Zr4PtSi4 in P21/c
functional: r2SCAN meta-GGA
V/N: 17.6 Å³ per atom

Li2MoTe3 in P-1
functional: r2SCAN meta-GGA
V/N: 26.0 Å³ per atom

Cu3GaO3 in P1
functional: r2SCAN meta-GGA
V/N: 10.9 Å³ per atom

KLaAg6Sc3TaO12 in P312, (11-20) surface
functional: r2SCAN meta-GGA
ionization energy: 5.24 eV

K12Ga5Ge7H41 in Pm
functional: r2SCAN meta-GGA
ΔE for H2 release: 0.19 eV per molecule

Zr6AlGe in Cm
functional: r2SCAN meta-GGA
heat of formation: -0.42 eV per atom

HgMn3Te4 in P-4m2, (001) surface
functional: r2SCAN+rVV10
E_surf: 0.26 J m⁻²

RuRe2O6 in P21/c
functional: r2SCAN meta-GGA
heat of formation: -1.48 eV per atom

NaCrP2S6 in P21/c
functional: HSE06 hybrid DFT
computed VBM–CBM gap: 2.86 eV

Ti3Mo2Mn4Al3C6 in Cmcm, j: 0.9, double counting: fixed, bands: r2scan, kelvin: 600
functional: r2SCAN+DMFT at 600 K with J = 0.9 eV and a fixed double counting
minimum of the magnetic-ion character at the VBM and at the CBM (DMFT, 0 if gapless or if the gap is set by a wide band): 0.00 %

YAlAs2 in Pmn21
functional: r2SCAN+rVV10
density: 4.57 g cm⁻³
atomization energy per atom: 4.66 eV per atom
electronic DOS g(E_F): 0.053 per eV per atom

ZrSn2O4 in P4/nmm
functional: r2SCAN+rVV10
bulk modulus: 73 GPa

Lu2Cu2O7 in Fd-3m
functional: r2SCAN+U
V/N: 10.8 Å³ per atom

Ti3Nb2Mn6Al in P-3m1
functional: DFT (PBEsol)
V/N: 13.2 Å³ per atom

FeTaO4 in Cm
functional: r2SCAN meta-GGA
computed VBM–CBM gap: 1.79 eV

(011)-oriented Mn2Al2O7 surface in P-1
functional: r2SCAN meta-GGA
E_surf: 1.44 J m⁻²

Sc2NiCu in P4/mmm, (001) surface, no spin
functional: r2SCAN meta-GGA
E_surf: 1.63 J m⁻²

YAg3PdO4 in R3
functional: r2SCAN+rVV10
computed smallest direct gap: 1.06 eV

YPtGaO5 in P212121
functional: r2SCAN+U
heat of formation: -2.23 eV per atom

CuVF3 in F-43m
functional: r2SCAN+U
density: 4.00 g cm⁻³
energy relative to the most stable decomposition products: 309 meV per atom
electronic DOS g(E_F): 0.22 per eV per atom

AgAlSiS4 in I-4
functional: r2SCAN meta-GGA
density: 3.12 g cm⁻³
energy relative to the most stable decomposition products: 7 meV per atom
atomization energy per atom: 4.12 eV per atom

Ga6Bi in R-3m
functional: r2SCAN meta-GGA
density: 5.81 g cm⁻³
atomization energy per atom: 2.74 eV per atom
electronic DOS g(E_F): 0.024 per eV per atom

CeCrCoB6 in Imm2
functional: r2SCAN meta-GGA
V/N: 9.1 Å³ per atom

(101)-oriented FeAg surface in P4/mmm
functional: r2SCAN meta-GGA
electron work function: 4.53 eV